{"formula": "GaN(10-10), with one F on each top Ga and one H on each top N, after replacing 1.0 N per nm² by 3 F each", "case": "0.99 nm² cell", "xc": "r2SCAN+rVV10", "remark": "a rebuilt layer, which a real surface needn't reach", "HOMO level of the slab's upper half relative to vacuum [eV]": -8.02, "CBM of the slab's upper half vs. vacuum [eV]": -5.47}